First-principles data

| Compound | Case | Theory | Remark | Core-level Zn 2p3/2 binding energy (from the vacuum level of the adsorbate-free surface, calibrated to one measured line) [eV] |
|---|---|---|---|---|
| hydroxylated wurtzite ZnO(10-10), with 3.0 terminal OH, 3.0 bridging OH and 3.0 H2O per nm² | surface Zn atom (bonded to 4 O, and to O of the adsorbate; 1.3 Å below the adsorbate-free surface's top heavy atom) beside reacted hexafluoroacetylacetone (enol) (split into C5HF6O2 (on Zn) and H (on O)), coverage 0.75 per nm² | r2SCAN ΔSCF on r2SCAN+rVV10 geometries | its lab check passed, but had no case like this; its calibration, in a metal, may not carry over; other products may be lower | 1026.03 |